Calculated properties

According to PET-OMat-S (machine-learned potential), Zr<sub>2</sub>VMo<sub>3</sub>N<sub>6</sub> (space group P312) has a shear modulus (Hill average) of 181.1 GPa, a Young's modulus (Hill average) of 449.1 GPa, an elastic constant C11 of 455.9 GPa, an elastic constant C12 of 168.5 GPa, an elastic constant C13 of 178.5 GPa and an elastic constant C33 of 663.9 GPa.
At the MACE-MPA-0 (machine-learned potential) level, CdAg<sub>6</sub>Al (space group P-6m2) shows a shear modulus (Hill average) of 24.51 GPa, a Young's modulus (Hill average) of 66.60 GPa, an elastic constant C11 of 109.0 GPa, an elastic constant C12 of 66.79 GPa, an elastic constant C13 of 55.67 GPa and an elastic constant C33 of 132.4 GPa.
At the DFT-PBEsol level, MgBePb<sub>2</sub>As<sub>4</sub> (space group I-4) shows a shear modulus (Hill average) of 23.00 GPa, a Young's modulus (Hill average) of 60.20 GPa, an elastic constant C11 of 68.95 GPa, an elastic constant C12 of 43.40 GPa, an elastic constant C13 of 41.83 GPa and an elastic constant C33 of 80.28 GPa.
At the SevenNet-0 (machine-learned potential) level, SrCaO<sub>4</sub> (space group P2/c) shows a shear modulus (Hill average) of 35.57 GPa, a Young's modulus (Hill average) of 93.54 GPa, a highest zone-centre vibration of the computed cell of 864.6 cm⁻¹, an energy of mixing from SrO2 and CaO2 in the C2/c structure of 6.572 meV/atom, a Poisson's ratio (Hill average) of 0.315 and a longitudinal speed of sound in a polycrystal of 5.934 km/s.
At the DFT-PBEsol level, YTiCu (space group P4/nmm) shows a shear modulus (Hill average) of 33.49 GPa, a Young's modulus (Hill average) of 88.96 GPa, an elastic constant C11 of 121.5 GPa, an elastic constant C12 of 55.85 GPa, an elastic constant C13 of 72.80 GPa and an elastic constant C33 of 137.9 GPa.
At the PET-OMAD-S (machine-learned potential) level, CsMgZn<sub>3</sub>As<sub>3</sub> (space group Pmm2) shows a shear modulus (Hill average) of 21.43 GPa, a Young's modulus (Hill average) of 53.79 GPa, a Poisson's ratio (Hill average) of 0.255, a longitudinal speed of sound in a polycrystal of 3.554 km/s, a transverse speed of sound in a polycrystal of 2.038 km/s and an elastic Debye temperature of 236.1 K.
According to DFT-PBEsol, Cs<sub>2</sub>HgI (space group Cmcm) has a shear modulus (Hill average) of 3.64 GPa, a Young's modulus (Hill average) of 9.24 GPa, a Poisson's ratio (Hill average) of 0.270, a longitudinal speed of sound in a polycrystal of 1.587 km/s, a transverse speed of sound in a polycrystal of 0.890 km/s and an elastic Debye temperature of 78.20 K.
At the PET-OMat-S (machine-learned potential) level, La<sub>3</sub>SbBiAs (space group C2/c) shows a shear modulus (Hill average) of 28.21 GPa, a Young's modulus (Hill average) of 71.77 GPa, a highest zone-centre vibration of the computed cell of 142.3 cm⁻¹, an energy of mixing from La3SbAs2 and La3SbBi2 in the Immm structure of 14.89 meV/atom, a Poisson's ratio (Hill average) of 0.272 and a longitudinal speed of sound in a polycrystal of 3.661 km/s.
At the PET-OMAD-S+D3(BJ) (machine-learned potential) level, KTlTe<sub>2</sub> (space group I4/mcm) shows a shear modulus (Hill average) of 14.68 GPa, a Young's modulus (Hill average) of 36.62 GPa, an elastic constant C11 of 38.45 GPa, an elastic constant C12 of 14.52 GPa, an elastic constant C13 of 16.70 GPa and an elastic constant C33 of 46.19 GPa.
According to PET-OMat-S (machine-learned potential), B<sub>2</sub>Al<sub>2</sub>NAsP<sub>2</sub> (space group C2) has a shear modulus (Hill average) of 78.24 GPa, a Young's modulus (Hill average) of 195.1 GPa, a highest zone-centre vibration of the computed cell of 792.8 cm⁻¹, an energy of mixing from B2Al2NP3 and B2Al2NAs3 in the C2 structure of -13.64 meV/atom, a Poisson's ratio (Hill average) of 0.247 and a longitudinal speed of sound in a polycrystal of 8.300 km/s.
At the PET-OMAD-S (machine-learned potential) level, CaZn2GaAl (space group I-4m2) shows a shear modulus (Hill average) of 36.64 GPa, a Young's modulus (Hill average) of 91.73 GPa, an elastic constant C11 of 99.30 GPa, an elastic constant C12 of 33.61 GPa, an elastic constant C13 of 45.82 GPa and an elastic constant C33 of 108.2 GPa.
According to SevenNet-0 (machine-learned potential), CdPbO3 (space group R-3) has a shear modulus (Hill average) of 33.82 GPa, a Young's modulus (Hill average) of 91.83 GPa, an elastic constant C11 of 185.9 GPa, an elastic constant C12 of 106.1 GPa, an elastic constant C13 of 72.15 GPa and an elastic constant C33 of 127.2 GPa.
According to rVV10, HfP<sub>2</sub>O<sub>6</sub>F<sub>2</sub> (space group P-3m1) has a shear modulus (Hill average) of 30.61 GPa, a Young's modulus (Hill average) of 72.97 GPa, an elastic constant C11 of 170.8 GPa, an elastic constant C12 of 56.43 GPa and an elastic constant C13 of 18.78 GPa.
According to MACE-MPA-0 (machine-learned potential), CdAlGaSe<sub>2</sub>Te<sub>2</sub> (space group C2) has a shear modulus (Hill average) of 17.37 GPa, a Young's modulus (Hill average) of 44.22 GPa, a Poisson's ratio (Hill average) of 0.273, a longitudinal speed of sound in a polycrystal of 3.388 km/s, a transverse speed of sound in a polycrystal of 1.893 km/s and an elastic Debye temperature of 200.9 K.
At the rigid-ion Morse (force field) level, Ni2SnO4 (space group Fd-3m) (remark: not the ground state) shows a shear modulus (Hill average) of 50.86 GPa, a Young's modulus (Hill average) of 138.1 GPa, an elastic constant C11 of 185.5 GPa, an elastic constant C12 of 150.0 GPa, an elastic constant C44 of 99.37 GPa and a highest zone-centre vibration of the computed cell of 845.0 cm⁻¹.
At the MACE-MPA-0 (machine-learned potential) level, BaSrPtO<sub>3</sub> (space group C2/m) shows a shear modulus (Hill average) of 42.09 GPa, a Young's modulus (Hill average) of 109.2 GPa, a Poisson's ratio (Hill average) of 0.297, a longitudinal speed of sound in a polycrystal of 4.368 km/s, a transverse speed of sound in a polycrystal of 2.345 km/s and an elastic Debye temperature of 303.7 K.